Crystal	Space group	Functional	Compression modulus [GPa]
ZnSnO₃	R32	PBE	152
PbSn₂SSe₂	P3m1	PBEsol	57